First-principles data

Ga4Cu2NiY [R-3m, rhombohedral] | r2SCAN | real part of the relative permittivity at 633 nm: 3.4 | ε2 at 633 nm: 17
Ga2AuIrLa [P4/nmm, tetragonal] | r2SCAN | real part of the relative permittivity at 633 nm: -6.9 | ε2 at 633 nm: 17
GaIn2Mg5 [I4/mmm, tetragonal] | r2SCAN | real part of the relative permittivity at 633 nm: -34 | ε2 at 633 nm: 23
AlYLa2O [P4/mmm, tetragonal] | r2SCAN | real part of the relative permittivity at 633 nm: -9.1 | ε2 at 633 nm: 20
Zn3PtRh2 [P-3m1, trigonal] | r2SCAN | real part of the relative permittivity at 633 nm: -1.8 | ε2 at 633 nm: 19
BaRh2As2 [C2/c] | r2SCAN | real part of the relative permittivity at 633 nm: 0.28 | ε2 at 633 nm: 14
ZnLa4Se3 [I4/mmm, tetragonal] | r2SCAN+rVV10 | real part of the relative permittivity at 633 nm: -2.2 | ε2 at 633 nm: 8.1
Sn3Pt4Sr2Si [P-4m2, tetragonal] | r2SCAN | real part of the relative permittivity at 633 nm: -10 | ε2 at 633 nm: 13
LaIr2Sn2 [I4/mmm] | r2SCAN | real part of the relative permittivity at 633 nm: 5.4 | ε2 at 633 nm: 14
TaPd6Cu5 [Cmmm] | r2SCAN | real part of the relative permittivity at 633 nm: -3.2 | ε2 at 633 nm: 29
Ta4AuC3 [P63/mmc] | r2SCAN | real part of the relative permittivity at 633 nm: 1.2 | ε2 at 633 nm: 22
YMgIn [P63/mmc] | r2SCAN | real part of the relative permittivity at 633 nm: 3.6 | ε2 at 633 nm: 29
Ga2Cu2Ba3 [C2/m, monoclinic] | r2SCAN | real part of the relative permittivity at 633 nm: -5.0 | ε2 at 633 nm: 15
AlNiAu2 [P4/mmm, tetragonal] | r2SCAN | real part of the relative permittivity at 633 nm: 7.6 | ε2 at 633 nm: 19
Cu2AuGeSe4 [I-42m] | r2SCAN | real part of the relative permittivity at 633 nm: 3.7 | ε2 at 633 nm: 6.1
AuNb2N [Cmcm, orthorhombic] | r2SCAN | real part of the relative permittivity at 633 nm: 0.48 | ε2 at 633 nm: 28
ZnAuPt4 [P4/mmm, tetragonal] | r2SCAN | real part of the relative permittivity at 633 nm: -12 | ε2 at 633 nm: 20
ReU2Si3 [P63/mmc, hexagonal] | r2SCAN | real part of the relative permittivity at 633 nm: 3.4 | ε2 at 633 nm: 25
Pd3Te4 [C2/m, monoclinic] | r2SCAN | real part of the relative permittivity at 633 nm: -14 | ε2 at 633 nm: 15
Rb2MnI6 [Fm-3m] | r2SCAN+U+rVV10 | real part of the relative permittivity at 633 nm: 2.3 | ε2 at 633 nm: 0.81
Au2AgCa3 [Cmmm, orthorhombic] | r2SCAN | real part of the relative permittivity at 633 nm: -5.8 | ε2 at 633 nm: 8.0
InRhBa [Pnma, orthorhombic] | r2SCAN | real part of the relative permittivity at 633 nm: -4.4 | ε2 at 633 nm: 21
CaMg2Ni [Cmcm] | r2SCAN | real part of the relative permittivity at 633 nm: -10 | ε2 at 633 nm: 15
Ga5Ca2Ge [Cmcm, orthorhombic] | r2SCAN | real part of the relative permittivity at 633 nm: 3.5 | ε2 at 633 nm: 30
Ca2AuGa [P21/m] | r2SCAN | real part of the relative permittivity at 633 nm: -9.5 | ε2 at 633 nm: 9.9
Fe2CrV6 [P-3m1, trigonal] | r2SCAN | real part of the relative permittivity at 633 nm: -1.3 | ε2 at 633 nm: 29
PdAgZn4 [F-43m] | r2SCAN | real part of the relative permittivity at 633 nm: -1.7 | ε2 at 633 nm: 19
Pd2MgSi2 [Fmmm, orthorhombic] | r2SCAN | real part of the relative permittivity at 633 nm: -8.0 | ε2 at 633 nm: 25
Y2Rh5Zn2Sn [P4/mbm] | r2SCAN | real part of the relative permittivity at 633 nm: -3.6 | ε2 at 633 nm: 17
Mn3C [Cmcm] | r2SCAN | real part of the relative permittivity at 633 nm: 8.1 | ε2 at 633 nm: 23
Sc3Se3S [I4132] | r2SCAN | real part of the relative permittivity at 633 nm: 7.9 | ε2 at 633 nm: 0.84
CuPt2Mg8 [Immm, orthorhombic] | r2SCAN | real part of the relative permittivity at 633 nm: -11 | ε2 at 633 nm: 12